Simulation summary

Formula & Symmetry & System & Functional & Result \\
\hline
Y$_2$CoGe$_3$ & Cm, monoclinic & - & r²SCAN+rVV10 & density of states within about 0.2 eV of the Fermi energy 0.512 states/eV per atom \\
SrMg$_6$Al$_2$ & P4/mmm, tetragonal & - & revTPSS & density of states within about 0.2 eV of the Fermi energy 0.407 states/eV per atom \\
Al$_2$B$_2$N$_2$SbAs & Cm, monoclinic & - & r²SCAN+SOC & density of states within about 0.2 eV of the Fermi energy 0.028 states/eV per atom \\
TiVSi & P4/nmm, tetragonal & [100] axis strained uniaxially by -2% & AM05 & density of states within about 0.2 eV of the Fermi energy 0.524 states/eV per atom; E(ε) − E(0) -0.646 meV atom⁻¹; axial stress under uniaxial loading (tensile positive) 0.814 GPa \\